DFT results

amorphous InGaZnO4, Ga atom (neighbours O at 1.81, 1.83, 1.84 and 1.89 Å; nearest metal Zn at 3.09 Å; 2.44 Å from the defect) at interstitial H (charge +1; as a hydroxyl; nearest metals Zn at 2.2 Å, Ga at 2.4 Å, In at 2.7 Å, Ga at 2.8 Å and In at 2.9 Å); r²SCAN (remark: not checked against measurements; a learned potential made the glass; without the cell's charged background, about 0.2 eV higher per unit of positive charge; with the core hole its sign may differ); initial-state chemical shift of the Ga 1s binding energy from its mean in the defect-free film: 0.14 eV; initial-state gallium 1s core-electron binding energy minus that of the same atom without the defect: 0.23 eV